Relaxed structures from a DFT study of randomly placed Co atoms on Cu sites in Cu (Fm-3m); 12.0 per 100 lattice sites, begun with parallel moments

They can include metastable forms, forms that only their symmetry keeps from distorting, and reference structures, such as a clean host or a free molecule. Many lattices were held, and may come from another functional. Learned potentials proposed many of the starting structures, and made any amorphous part.

A periodic cell (25 Co and 183 Cu atoms, net moment 31.7 μB), relaxed in PBEsol with the lattice free:
208
Lattice="3.556 -8.8892 8.863 3.5507 -7.1014 -10.6235 12.4175 5.3218 -0.0005" pbc="T T T"
Co 7.034 -5.281 -8.857
Cu 12.46 -3.566 -8.861
Cu 14.208 -1.781 -8.863
Cu 5.327 -7.105 -8.846
Cu 10.648 -5.308 -8.848
Cu 8.837 -3.565 -8.849
Cu 15.985 -3.554 -8.843
Cu 8.878 -8.874 -7.084
Cu 3.56 -7.102 -7.069
Cu 7.085 -7.087 -7.085
Cu 10.648 -7.102 -7.082
Cu 5.316 -5.33 -7.073
Cu 8.863 -5.308 -7.095
Cu 12.415 -5.317 -7.079
Cu 15.975 -5.324 -7.074
Cu 7.085 -3.552 -7.075
Cu 14.202 -3.55 -7.078
Co 10.651 -3.506 -7.127
Cu 12.425 -1.779 -7.088
Cu 14.198 0.003 -7.067
Co 5.331 -8.874 -6.978
Co 5.334 -10.599 -5.354
Cu 8.88 -10.663 -5.307
Cu 7.119 -8.865 -5.302
Cu 10.653 -8.882 -5.3
Co 5.326 -7.096 -5.303
Cu 8.877 -7.095 -5.311
Cu 12.428 -7.102 -5.303
Cu 15.995 -7.097 -5.308
Cu 3.56 -5.315 -5.295
Cu 7.089 -5.333 -5.3
Cu 10.643 -5.315 -5.321
Cu 14.196 -5.329 -5.308
Cu 8.887 -3.55 -5.327
Cu 5.326 -3.549 -5.301
Cu 12.403 -3.545 -5.317
Cu 15.961 -3.545 -5.296
Cu 7.104 -1.763 -5.32
Cu 10.635 -1.769 -5.318
Cu 14.195 -1.777 -5.302
Cu 12.422 0.009 -5.308
Cu 7.112 -3.554 -3.553
Cu 8.864 -12.442 -3.544
Cu 7.085 -10.653 -3.543
Cu 10.649 -10.667 -3.534
Cu 14.206 -10.68 -3.524
Cu 5.338 -8.879 -3.547
Cu 8.865 -8.886 -3.526
Cu 12.431 -8.885 -3.533
Cu 15.983 -8.906 -3.535
Cu 3.571 -7.09 -3.539
Cu 7.087 -7.106 -3.527
Cu 10.645 -7.104 -3.533
Cu 14.211 -7.102 -3.527
Cu 17.747 -7.118 -3.538
Co 5.342 -5.319 -3.528
Cu 8.875 -5.316 -3.528
Cu 12.428 -5.329 -3.529
Cu 15.983 -5.331 -3.54
Cu 3.552 -3.553 -3.541
Cu 10.627 -3.551 -3.523
Cu 14.196 -3.562 -3.529
Cu 5.333 -1.776 -3.537
Cu 8.862 -1.767 -3.547
Cu 12.42 -1.773 -3.538
Cu 7.101 -0.004 -3.528
Cu 10.616 -0.001 -3.532
Cu 14.198 0.009 -3.548
Cu 12.415 1.767 -3.543
Cu 8.877 -14.225 -1.779
Cu 7.1 -12.458 -1.758
Cu 10.643 -12.443 -1.777
Cu 5.339 -10.657 -1.766
Cu 8.857 -10.673 -1.759
Cu 12.422 -10.671 -1.758
Cu 15.997 -10.674 -1.751
Co 7.099 -8.893 -1.768
Cu 10.652 -8.891 -1.765
Cu 14.207 -8.911 -1.753
Co 17.748 -8.897 -1.767
Cu 5.333 -7.111 -1.763
Cu 8.861 -7.117 -1.77
Cu 12.438 -7.103 -1.769
Cu 15.978 -7.119 -1.769
Cu 3.574 -5.329 -1.77
Cu 7.106 -5.316 -1.771
Cu 10.632 -5.318 -1.766
Co 14.201 -5.335 -1.769
Cu 1.781 -3.551 -1.766
Co 5.37 -3.553 -1.816
Cu 12.434 -3.559 -1.772
Cu 15.969 -3.561 -1.763
Cu 3.565 -1.779 -1.776
Co 7.117 -1.832 -1.762
Cu 10.654 -1.777 -1.775
Cu 14.21 -1.778 -1.769
Cu 5.337 0.009 -1.779
Cu 12.427 0.001 -1.766
Cu 10.622 1.758 -1.758
Cu 12.407 3.544 -1.774
Co 14.199 -12.388 -1.697
Co 8.827 -3.48 -1.724
Co 8.82 -0.08 -1.714
Co 8.848 -1.777 -0.091
Cu 7.101 -14.213 -0.004
Co 8.924 -12.498 -0.003
Co 14.199 -10.784 0.008
Cu 7.107 -10.676 0.001
Cu 10.634 -10.673 0.003
Cu 5.332 -8.882 -0.002
Cu 8.862 -8.888 -0.004
Cu 12.445 -8.913 -0.001
Cu 15.969 -8.915 -0.001
Co 3.558 -7.106 0.004
Cu 7.102 -7.118 0.001
Cu 10.654 -7.116 -0.004
Cu 14.207 -7.108 -0.008
Cu 17.739 -7.137 -0.004
Cu 5.32 -5.332 -0.004
Cu 8.869 -5.328 -0.006
Cu 12.434 -5.332 -0.01
Cu 15.97 -5.342 -0.005
Cu 7.08 -3.559 0.012
Cu 14.21 -3.563 -0.007
Cu 3.572 -3.549 -0.011
Cu 10.639 -3.55 -0.009
Cu 1.782 -1.776 -0.003
Cu 5.323 -1.78 -0.004
Cu 12.428 -1.783 0.001
Cu 3.551 0.012 0.009
Cu 7.08 -0.004 0.008
Cu 10.634 -0.012 -0.004
Cu 14.212 -0.015 0
Cu 5.315 1.789 0.017
Cu 8.864 1.779 0
Cu 12.417 1.776 0.004
Co 10.657 3.528 -0.007
Cu 12.402 5.31 -0.007
Cu 7.108 -12.442 1.773
Cu 5.33 -10.677 1.783
Cu 8.877 -10.676 1.768
Cu 12.43 -10.661 1.779
Cu 7.103 -8.889 1.785
Cu 10.657 -8.892 1.774
Cu 14.193 -8.904 1.771
Cu 5.322 -7.112 1.775
Cu 8.882 -7.114 1.774
Cu 12.429 -7.125 1.771
Cu 15.976 -7.123 1.783
Cu 3.554 -5.339 1.773
Cu 7.1 -5.339 1.783
Cu 10.652 -5.338 1.763
Cu 14.198 -5.341 1.78
Cu 5.323 -3.555 1.783
Cu 8.874 -3.552 1.761
Cu 12.42 -3.56 1.768
Cu 15.974 -3.561 1.769
Cu 1.78 -3.544 1.781
Cu 3.533 -1.775 1.792
Cu 7.11 -1.78 1.765
Cu 10.632 -1.78 1.758
Cu 14.206 -1.793 1.77
Cu 5.309 0.015 1.779
Cu 8.866 -0.011 1.763
Cu 12.424 -0.013 1.771
Cu 10.656 1.773 1.765
Co 12.423 -8.885 3.544
Cu 8.891 -5.343 3.55
Cu 12.416 -5.344 3.55
Cu 10.645 -3.569 3.543
Cu 3.551 -3.549 3.548
Cu 8.876 -1.782 3.549
Cu 10.648 -0.004 3.542
Co 5.329 -12.429 3.551
Cu 7.106 -10.67 3.551
Cu 5.323 -8.885 3.562
Cu 8.886 -8.878 3.563
Cu 3.545 -7.128 3.562
Cu 7.126 -7.111 3.567
Cu 10.667 -7.123 3.552
Cu 14.185 -7.129 3.551
Cu 5.325 -5.343 3.557
Cu 15.977 -5.346 3.558
Cu 7.105 -3.559 3.55
Cu 14.189 -3.578 3.572
Cu 12.419 -1.806 3.556
Cu 14.191 -0.009 3.552
Cu 5.325 -10.671 5.314
Cu 7.123 -8.877 5.322
Cu 5.311 -7.123 5.324
Co 8.945 -7.067 5.328
Cu 12.412 -7.132 5.334
Cu 3.526 -5.322 5.317
Cu 7.116 -5.349 5.325
Co 10.66 -5.346 5.32
Cu 14.187 -5.339 5.33
Cu 8.887 -3.57 5.322
Co 12.356 -3.62 5.323
Co 15.973 -3.585 5.328
Cu 10.662 -1.786 5.323
Cu 14.187 -1.823 5.321
Cu 5.328 -8.896 7.078
Cu 3.534 -7.132 7.085
Cu 7.125 -7.115 7.073
Cu 10.662 -7.104 7.115
Cu 8.905 -5.342 7.105
Cu 12.416 -5.343 7.117
Cu 14.187 -3.58 7.089

A periodic cell (25 Co and 183 Cu atoms, net moment 33.1 μB), relaxed in PBEsol with the lattice free:
208
Lattice="3.5454 -7.099 -10.6543 -10.6548 3.547 -7.1074 7.1045 10.6527 -3.5497" pbc="T T T"
Cu -1.775 3.543 -19.531
Cu -0.006 5.317 -19.536
Cu -5.347 -1.795 -17.759
Cu -3.562 0 -17.763
Cu -3.552 3.55 -17.761
Cu -1.771 5.339 -17.77
Cu 1.78 5.328 -17.757
Cu -0.011 7.102 -17.765
Cu -1.76 1.771 -17.744
Cu 0.005 3.534 -17.745
Cu -5.332 -3.549 -16
Cu -7.114 -1.766 -15.991
Cu -3.55 -1.783 -15.994
Cu -5.338 0.004 -15.99
Cu -1.761 0.013 -15.982
Cu -3.559 1.776 -15.989
Cu 3.545 1.777 -15.97
Cu -1.756 3.538 -15.978
Cu 1.796 3.566 -15.988
Cu 5.315 3.555 -15.987
Cu -3.55 5.319 -15.987
Cu 0.006 5.318 -15.969
Co 3.551 5.323 -15.983
Cu -1.777 7.102 -15.975
Cu 1.781 7.092 -15.984
Cu -0.006 8.879 -15.982
Co 1.731 0.076 -15.937
Co 0.059 1.771 -15.925
Co 1.722 1.769 -14.258
Cu -3.555 -3.56 -14.204
Cu 0.003 -3.547 -14.218
Cu -5.331 -1.776 -14.211
Cu -1.771 -1.78 -14.205
Cu 1.769 -1.759 -14.2
Cu -7.114 0 -14.208
Cu -3.55 0.001 -14.21
Cu -0.01 -0.019 -14.183
Cu 3.529 0.003 -14.202
Cu -5.342 1.785 -14.208
Cu -1.765 1.776 -14.211
Cu 5.325 1.781 -14.201
Cu -3.552 3.546 -14.21
Co 0.053 3.466 -14.248
Cu 3.532 3.543 -14.207
Cu 7.104 3.548 -14.21
Co 10.585 3.557 -14.154
Cu -1.757 5.305 -14.211
Cu 1.777 5.316 -14.195
Cu 5.31 5.316 -14.216
Cu -3.554 7.09 -14.207
Cu 0.01 7.105 -14.201
Cu 3.538 7.082 -14.206
Cu -1.791 8.893 -14.202
Cu 1.78 8.873 -14.199
Co 8.928 3.552 -12.487
Cu 0.015 5.313 -12.454
Cu -0.004 -5.326 -12.44
Cu -1.78 -3.551 -12.432
Cu 1.767 -3.529 -12.437
Cu -3.554 -1.775 -12.429
Co -0.012 -1.777 -12.43
Co 3.54 -1.761 -12.433
Cu -5.328 0.004 -12.43
Cu -1.771 -0.007 -12.422
Cu 1.761 0.013 -12.425
Cu 5.309 0.002 -12.433
Cu -7.118 1.781 -12.438
Cu -3.542 1.779 -12.429
Cu 0.012 1.775 -12.416
Cu 3.516 1.777 -12.431
Cu 7.118 1.794 -12.431
Cu -5.343 3.548 -12.44
Cu -1.743 3.544 -12.447
Cu 1.763 3.523 -12.42
Cu 5.317 3.561 -12.416
Cu -3.542 5.309 -12.427
Cu 3.548 5.325 -12.41
Cu 7.11 5.309 -12.439
Cu -5.331 7.087 -12.43
Cu -1.773 7.093 -12.438
Co 1.778 7.099 -12.438
Cu 5.319 7.09 -12.43
Cu -3.563 8.883 -12.443
Cu 0.014 8.872 -12.428
Cu 3.545 8.867 -12.427
Cu -1.786 10.658 -12.439
Cu 1.767 -5.322 -10.667
Cu -0.01 -3.545 -10.666
Cu 3.537 -3.532 -10.665
Cu -1.776 -1.778 -10.656
Cu 1.76 -1.771 -10.669
Cu 5.303 -1.765 -10.668
Cu -7.108 0.006 -10.658
Cu 3.518 0.009 -10.662
Cu -8.903 1.764 -10.659
Cu 5.323 1.772 -10.663
Cu 3.54 3.537 -10.656
Cu -7.127 3.553 -10.654
Cu 7.104 3.562 -10.657
Cu -5.333 5.317 -10.655
Cu 1.765 5.332 -10.662
Cu 8.868 5.321 -10.666
Co 5.373 5.367 -10.654
Co 7.051 7.044 -10.662
Cu -3.547 7.095 -10.662
Cu 0.012 7.089 -10.669
Cu -5.328 8.886 -10.672
Cu -1.772 8.874 -10.664
Cu -3.562 10.651 -10.672
Cu 0.003 10.656 -10.659
Cu -1.781 12.454 -10.655
Cu -3.549 0.013 -10.641
Cu -0.005 -0.014 -10.644
Cu -5.326 1.78 -10.647
Cu -1.76 1.781 -10.632
Co 1.705 1.765 -10.592
Cu -3.544 3.541 -10.648
Cu 0.008 3.571 -10.635
Cu -1.748 5.321 -10.64
Cu 3.535 7.087 -10.646
Cu 1.784 8.848 -10.639
Cu 1.753 -3.548 -8.868
Cu -0.014 -1.795 -8.862
Cu 3.531 -1.762 -8.869
Cu -5.319 0.006 -8.872
Cu -1.766 0.028 -8.874
Cu 1.762 0.003 -8.862
Cu 5.307 0.001 -8.873
Cu -7.109 1.784 -8.872
Co -3.558 1.775 -8.886
Co 0.061 1.834 -8.878
Cu 3.541 1.764 -8.881
Cu -5.326 3.545 -8.872
Cu -1.779 3.543 -8.881
Cu -8.887 3.559 -8.874
Cu 1.802 3.564 -8.887
Cu 5.322 3.562 -8.896
Cu -7.119 5.32 -8.881
Cu -3.547 5.324 -8.877
Cu 3.561 5.336 -8.897
Cu 7.095 5.343 -8.855
Co 1.712 7.038 -8.866
Cu -5.326 7.099 -8.883
Cu -1.754 7.087 -8.884
Cu 5.327 7.102 -8.88
Cu 8.842 7.1 -8.882
Cu -3.542 8.869 -8.889
Cu 0.011 8.871 -8.882
Cu 3.555 8.86 -8.864
Cu -1.773 10.651 -8.888
Cu 1.795 10.66 -8.883
Cu 0.008 12.44 -8.897
Co 0.058 5.336 -8.822
Co 0.001 3.56 -7.208
Cu -1.78 -1.783 -7.109
Cu 1.759 -1.776 -7.098
Cu -3.547 0.014 -7.105
Cu -0.008 0.014 -7.111
Co 3.545 0.003 -7.097
Cu -5.314 1.787 -7.105
Cu -1.774 1.789 -7.114
Cu 1.775 1.779 -7.105
Cu 5.313 1.77 -7.105
Cu -3.544 3.539 -7.103
Co -7.093 3.558 -7.109
Cu 3.554 3.551 -7.099
Cu -5.325 5.324 -7.105
Cu -1.764 5.332 -7.104
Cu 1.777 5.318 -7.089
Cu 5.325 5.323 -7.101
Cu -3.532 7.109 -7.094
Cu -0.019 7.107 -7.073
Cu 3.528 7.096 -7.119
Co 7.034 7.145 -7.058
Co 5.355 8.81 -7.079
Cu -1.773 8.877 -7.101
Cu 1.768 8.863 -7.116
Cu 3.565 10.647 -7.113
Cu 0.008 10.666 -7.108
Cu -1.759 3.543 -5.352
Co 5.351 7.134 -5.402
Cu -0.021 -1.794 -5.341
Cu -1.784 0 -5.325
Cu 1.767 0.008 -5.327
Co -3.544 1.773 -5.325
Cu 0.005 1.792 -5.332
Cu 3.528 1.766 -5.324
Cu -5.314 3.544 -5.341
Cu 1.75 3.548 -5.335
Cu -3.525 5.332 -5.333
Cu -0.02 5.326 -5.331
Cu 3.565 5.344 -5.327
Cu 1.771 7.102 -5.321
Cu 3.557 8.868 -5.347
Cu 7.102 8.904 -5.304
Cu 5.33 10.642 -5.339
Cu -0.009 -0.006 -3.563
Cu -5.322 1.776 -3.557
Cu -1.781 1.78 -3.566
Co 1.762 1.778 -3.55
Cu 3.533 3.544 -3.557
Cu 1.762 5.33 -3.55
Cu 3.563 7.106 -3.559
Cu 5.328 8.861 -3.563
Cu -0.001 3.554 -3.537
Cu -0.003 1.758 -1.774
Cu 1.757 3.553 -1.783
Cu 3.551 5.327 -1.777

A periodic cell (25 Co and 183 Cu atoms, net moment 33.5 μB), relaxed in PBEsol with the lattice free:
208
Lattice="-0.0101 7.1 10.654 0.007 -10.643 7.098 14.2051 -0.0127 -0.005" pbc="T T T"
Cu 0.002 -0.004 0.002
Cu 7.103 -0.018 0.007
Cu 10.666 -0.022 0.012
Cu 3.544 -1.779 1.777
Co 7.152 -1.829 1.763
Co 10.616 -1.835 1.77
Cu 14.203 -1.804 1.794
Cu 1.771 0.001 1.778
Cu 5.327 -0.013 1.769
Cu 8.882 -0.031 1.771
Cu 12.428 -0.024 1.774
Cu 7.114 -3.555 3.544
Cu 5.348 -1.783 3.535
Cu 12.408 -1.797 3.538
Cu 3.551 0.005 3.545
Cu 7.107 -0.026 3.535
Cu 10.652 -0.032 3.535
Cu 1.768 1.792 3.53
Cu 5.328 1.783 3.527
Cu 8.879 1.76 3.545
Cu 12.425 1.759 3.546
Cu 1.759 -5.314 3.56
Co 12.518 -5.291 3.604
Cu 10.66 -3.57 3.555
Co 14.16 -3.578 3.644
Cu 3.559 -3.546 3.554
Cu 1.772 -1.776 3.562
Cu 8.882 -1.788 3.574
Cu 14.2 -0.015 3.554
Cu 1.78 -7.082 5.318
Cu 5.312 -7.103 5.306
Cu 8.892 -7.099 5.311
Cu 12.442 -7.11 5.327
Co 14.17 -5.364 5.324
Cu 3.554 -5.337 5.303
Cu 7.11 -5.324 5.324
Cu 10.666 -5.33 5.32
Cu 1.772 -3.56 5.322
Cu 5.345 -3.556 5.337
Cu 3.557 -1.776 5.321
Cu 10.649 -1.782 5.346
Co 14.201 -1.836 5.26
Cu 1.759 0.005 5.333
Cu 5.326 -0.006 5.322
Cu 8.884 -0.015 5.342
Cu 12.434 -0.032 5.325
Cu 10.657 1.742 5.327
Cu 0.006 1.778 5.337
Cu 3.535 1.77 5.32
Cu 7.098 1.763 5.323
Cu 5.295 3.54 5.336
Cu 8.882 3.541 5.32
Cu 8.867 -3.563 5.353
Cu 12.411 -3.554 5.351
Cu 7.1 -1.797 5.351
Cu 1.768 -8.863 7.094
Cu 5.328 -8.855 7.108
Cu 8.888 -8.879 7.094
Cu 12.458 -8.858 7.1
Cu 3.55 -7.091 7.115
Cu 7.109 -7.1 7.083
Cu 10.656 -7.091 7.108
Co 0.056 -7.039 7.102
Cu 1.781 -5.301 7.088
Cu 5.312 -5.329 7.082
Cu 8.887 -5.327 7.118
Cu 12.431 -5.335 7.113
Cu 10.656 -3.563 7.12
Cu 14.202 -3.557 7.079
Cu 3.549 -3.539 7.097
Cu 1.764 -1.782 7.086
Cu 5.327 -1.789 7.12
Cu 8.873 -1.79 7.115
Cu 12.441 -1.777 7.089
Cu 0.008 -0.014 7.084
Cu 3.534 -0.004 7.104
Cu 7.098 -0.004 7.11
Co 10.665 -0.013 7.103
Cu 12.431 1.746 7.1
Co 1.769 1.821 7.147
Cu 5.307 1.774 7.101
Cu 8.889 1.754 7.102
Co 3.481 3.491 7.107
Cu 7.098 3.542 7.099
Cu 10.657 3.539 7.096
Cu 14.197 3.545 7.094
Co 7.096 -3.611 7.163
Co 7.038 -5.323 8.823
Co 0.05 1.771 8.813
Cu 0.009 -8.854 8.87
Cu 7.106 -8.867 8.868
Cu 10.661 -8.876 8.868
Cu 3.543 -8.834 8.866
Cu 8.876 -7.082 8.874
Cu 12.435 -7.088 8.861
Co 1.713 -7.026 8.863
Co 5.394 -7.046 8.869
Cu 3.551 -5.334 8.867
Co 10.661 -5.322 8.88
Cu 14.199 -5.308 8.872
Cu 8.884 -3.56 8.884
Cu 1.785 -3.539 8.88
Cu 5.301 -3.546 8.875
Cu 12.426 -3.545 8.879
Co 3.544 -1.775 8.873
Cu 7.108 -1.788 8.882
Cu 10.667 -1.762 8.882
Cu 14.202 -1.787 8.876
Cu 1.779 -0.009 8.861
Cu 5.309 -0.011 8.879
Cu 8.891 -0.01 8.885
Cu 12.444 -0.004 8.87
Cu 3.539 1.77 8.888
Cu 7.101 1.771 8.878
Cu 10.655 1.758 8.87
Cu 5.297 3.543 8.865
Cu 8.882 3.545 8.868
Cu 12.442 3.525 8.865
Cu 1.762 3.552 8.894
Cu -0.005 5.336 8.881
Cu 3.524 5.316 8.872
Cu 7.087 5.32 8.862
Cu 10.662 5.327 8.856
Cu 3.563 -7.095 10.615
Cu 10.658 -7.094 10.635
Cu 14.197 -7.105 10.643
Co 1.774 -5.378 10.589
Cu 8.87 -5.323 10.624
Cu 12.422 -5.32 10.64
Cu 3.525 -3.562 10.637
Cu 7.104 -3.559 10.636
Cu 10.661 -3.539 10.633
Cu 5.309 -1.784 10.639
Co 8.875 -1.781 10.644
Co 12.447 -1.769 10.65
Cu 0.006 0.012 10.644
Cu 7.11 -0.009 10.646
Cu 12.446 1.767 10.637
Cu -0.003 3.531 10.644
Cu 7.104 3.549 10.644
Cu 10.66 3.541 10.646
Cu 8.881 5.325 10.625
Cu 7.102 -7.092 10.651
Cu 5.327 -5.322 10.651
Cu 0.01 -3.544 10.65
Cu 1.781 -1.753 10.65
Cu 3.536 -0.008 10.651
Cu 10.662 -0.01 10.658
Cu 1.755 1.757 10.663
Cu 5.321 1.774 10.652
Cu 8.887 1.792 10.675
Cu 3.529 3.547 10.666
Cu 1.758 5.33 10.659
Cu 5.326 5.317 10.659
Cu 12.417 5.3 10.667
Cu 1.777 -7.094 12.411
Cu 12.427 -7.103 12.419
Cu 0.014 -5.317 12.407
Cu 3.523 -5.344 12.416
Cu 7.1 -5.325 12.427
Cu 10.655 -5.309 12.417
Cu 1.77 -3.563 12.407
Cu 5.31 -3.555 12.423
Cu 8.884 -3.541 12.412
Cu 12.436 -3.534 12.414
Cu 0.01 -1.75 12.412
Cu 3.538 -1.785 12.417
Cu 7.101 -1.782 12.408
Cu 10.663 -1.785 12.414
Cu 5.313 -0.003 12.421
Cu 8.885 -0.015 12.41
Cu 12.437 0.009 12.431
Cu 0.003 1.77 12.44
Cu 3.533 1.783 12.428
Cu 7.107 1.781 12.42
Cu 10.669 1.783 12.439
Cu 12.44 3.531 12.446
Cu 5.324 3.553 12.423
Co 8.887 3.641 12.428
Co 1.82 0.004 12.48
Cu 1.737 3.549 12.459
Co 3.489 -0.001 14.135
Cu 1.777 -5.315 14.209
Cu 5.294 -5.338 14.195
Cu 8.891 -5.313 14.191
Cu 12.43 -5.312 14.184
Co 10.659 -3.552 14.189
Cu 0.007 -3.538 14.206
Cu 3.533 -3.55 14.205
Cu 7.092 -3.544 14.192
Cu 1.768 -1.787 14.207
Cu 5.3 -1.759 14.193
Cu 8.895 -1.782 14.193
Cu 12.424 -1.785 14.196
Cu 0 -0.006 14.202
Cu 7.105 -0.003 14.192
Cu 10.672 0.016 14.198
Cu 5.307 1.76 14.194
Cu 8.876 1.788 14.177
Co 1.77 -3.549 15.983
Cu 5.314 -3.543 15.975
Cu 8.89 -3.546 15.958
Cu 12.424 -3.549 15.967
Cu 0.01 -1.765 15.995
Cu 3.528 -1.757 15.964
Cu 7.096 -1.777 15.969
Cu 10.659 -1.784 15.972
Cu 3.538 -3.539 17.742
